First-principles data

With RPBE ΔSCF on r²SCAN+rVV10 geometries, we obtain for a surface Ti atom (bonded to 8 Si, and to Cl of the adsorbate; 0.1 Å above the adsorbate-free surface's top heavy atom; one of 3 alike) beside reacted InCl3 (split into In (on Si) and 3 × Cl (on Ti)) on clean C54-TiSi$_{2}$(001) slab (θ = 0.64 nm⁻²) (remark: its lab check passed, but had no case like this; the thin slab distorts; the surface is metastable, as it has a lower form; other products may be lower) a titanium 2p3/2 core-electron binding energy shift (ΔCEBE) from the same level in the substrate of 0.81 eV.
With HSE06 ΔSCF on r²SCAN+rVV10 geometries, we obtain for a surface Ti atom (bonded to 6 O; 1.4 Å below the adsorbate-free surface's top heavy atom; one of 2 alike) beside intact adsorbed HfF4 on (001)-oriented anatase TiO$_{2}$ after surface hydroxylation (4.7 × 10¹⁴ terminal OH groups/cm²) (θ = 0.78 nm⁻²) (remark: its lab check passed, but had no case like this; the real surface's full reconstruction is left out; less sure for a transition metal in a compound) a titanium 2p3/2 core-electron binding energy shift (ΔCEBE) from the same level in the substrate of -0.14 eV.